Calculated properties

Compound, System, Method, Remark, "Forward barrier, largest rise from a minimum to a saddle point [eV]", Transition-state energy relative to the separated reactants [eV], "Reverse activation barrier, highest minimum-to-saddle-point rise [eV]"
(101)-oriented alpha-cristobalite SiO2 with a surface concentration of 4.9 NH2/nm2, "reaction N-H* + SiCl4 → N-SiCl3* + HCl (first ligand exchange), slab area 1.63 nm² per cell", HSE06-D3(BJ)//r2SCAN+rVV10 with a ωB97M-V cluster correction, "r2SCAN+rVV10 missed its lab check on barriers; the surface is metastable, as it has a lower form", 0.31, -0.17, 0.24